First-principles data

Formula  Symmetry  measured  Theory  Remark  Bulk modulus B_0 [GPa]
InGa2AlSb3As  Cm  -  DFT-PBE  -  45
Si3GeCSn  P1  -  PET-OMat-S (machine-learned potential)  -  90
Au3PdSr2Ge4  C222  -  PET-MAD-S 1.6 (machine-learned potential)  -  71
AlAu2Mg  P63/mmc  -  MACE-MPA-0 (machine-learned potential)  -  99
spinel zinc indate  Fd-3m  -  DFT-r2SCAN  -  157
Ag3Ca3SbP2  P-62m  -  DFT-PBEsol  -  70
ordered CsCd0.5Hg0.5Cl3  Fm-3m  -  DFT (LDA)  -  43
ordered MoS1.25Se0.25Te0.5  Cm  -  MACE-MPA-0+D3(BJ) (machine-learned potential)  -  56
AlCu5  P2/m  -  MACE-MPA-0 (machine-learned potential)  -  128
Ni12CoFeMn2  I4/mmm  -  PET-OMat-S (machine-learned potential)  -  173
zinc-blende mercury selenide  -  bulk modulus 51.7 GPa (zincblende)  r2SCAN+D3(BJ)  -  52
1T-HfSe2  P-3m1  -  PBE+D3(BJ)  -  37
Si3Ge2Sn  P3m1  -  GFN1-xTB (tight binding)  -  72
ordered Sn0.5Ge0.5S0.5Te0.5  Cm  -  DFT-PBE  -  28
ordered BeCd2Zn0.5Hg0.5Se4  Cm  -  PET-OMAD-S (machine-learned potential)  -  55
ordered Hg0.5Zn0.5S  Cm  -  MACE-MPA-0+D3(BJ) (machine-learned potential)  -  67
ordered Sr0.5Ca0.5Pt3O4  Pm-3  -  MACE-MPA-0 (machine-learned potential)  -  182
cadmium stannate  Pbam  -  DFT-PBEsol  -  149
VCr2Ta3C6  P3  -  PET-OMat-S (machine-learned potential)  -  287
MoW2Si6  C222  -  DFT-PBEsol  -  233
WMo3S8  P-6m2  -  PBE+D3(BJ)  -  63
Hg5SeTe4  Cm  -  Stillinger-Weber (force field)  -  44
Sn3In  I4/mmm  -  MACE-MPA-0 (machine-learned potential)  doubtful: it relaxed to a cell whose proportions differ from the given one's by over 8%  43
ordered Ta0.5Nb0.5As0.5P0.5  Cm  -  PET-OMat-S (machine-learned potential)  -  181